Simulation summary

formula; symmetry; theory; remark; result
SrAg2F8; I422; GW (G₀W₀@r2SCAN); -; "theoretical smallest valence-to-conduction band separation at the same k-point 5.62 eV; VBM quasiparticle weight Z 0.75; quasiparticle weight at the conduction band minimum 0.77; bandgap calculated with spin–orbit coupling (SOC) 5.46 eV; theoretical smallest direct gap including spin–orbit coupling (SOC) 5.60 eV"
Pb₂Pm₂O₇; Fd-3m; HSE06; 4f levels left out; "theoretical smallest valence-to-conduction band separation at the same k-point 2.22 eV; bandgap calculated with spin–orbit coupling (SOC) 2.19 eV; theoretical smallest direct gap including spin–orbit coupling (SOC) 2.19 eV"
NaLiHfCl₆; P-31c; HSE06; -; "theoretical smallest valence-to-conduction band separation at the same k-point 5.57 eV; bandgap calculated with spin–orbit coupling (SOC) 5.47 eV; theoretical smallest direct gap including spin–orbit coupling (SOC) 5.52 eV"
Cs₃IO₅; Cmcm; GW (G₀W₀@r2SCAN); -; "theoretical smallest valence-to-conduction band separation at the same k-point 5.06 eV; VBM quasiparticle weight Z 0.76; quasiparticle weight at the conduction band minimum 0.82; bandgap calculated with spin–orbit coupling (SOC) 5.07 eV; theoretical smallest direct gap including spin–orbit coupling (SOC) 5.07 eV"
Tl₂Cu₂TeO₆; C2/m; r2SCAN; -; "theoretical smallest valence-to-conduction band separation at the same k-point 1.59 eV; bandgap calculated with spin–orbit coupling (SOC) 1.35 eV"
Tl₂PtBr₂Cl₄; I4/mmm; HSE06; -; "theoretical smallest valence-to-conduction band separation at the same k-point 2.23 eV; bandgap calculated with spin–orbit coupling (SOC) 2.07 eV; theoretical smallest direct gap including spin–orbit coupling (SOC) 2.23 eV"
LiSr2CoN2; P42/mnm; HSE06; -; theoretical smallest valence-to-conduction band separation at the same k-point 1.56 eV
ScSeO₄; Pc; HSE06; -; "theoretical smallest valence-to-conduction band separation at the same k-point 4.96 eV; bandgap calculated with spin–orbit coupling (SOC) 4.85 eV"
C₁₆H₈O₈Th; C2/c; HSE06; -; "theoretical smallest valence-to-conduction band separation at the same k-point 3.87 eV; bandgap calculated with spin–orbit coupling (SOC) 3.87 eV; theoretical smallest direct gap including spin–orbit coupling (SOC) 3.87 eV"
CdIn₂Cl₄; Pbam; HSE06; -; "theoretical smallest valence-to-conduction band separation at the same k-point 2.20 eV; bandgap calculated with spin–orbit coupling (SOC) 2.18 eV"
TlLaSn₂Cl₈; P-1; r2SCAN+rVV10; -; "theoretical smallest valence-to-conduction band separation at the same k-point 3.67 eV; bandgap calculated with spin–orbit coupling (SOC) 3.40 eV"
GaPO₄·H₂O; C2/c; HSE06; -; "theoretical smallest valence-to-conduction band separation at the same k-point 6.39 eV; bandgap calculated with spin–orbit coupling (SOC) 6.39 eV"